Simulation summary

With r2SCAN + SOC, we obtain for electrons in the conduction band of C$_3$H$_4$LiN$_7$O (P$\bar{1}$) a peak relaxation-time-normalized power factor at 300 K of 5.1 ×10¹⁰ W/(m K² s), a peak relaxation-time-normalized power factor at 600 K of 9.2 ×10¹⁰ W/(m K² s) and a peak relaxation-time-normalized power factor at 900 K of 12 ×10¹⁰ W/(m K² s).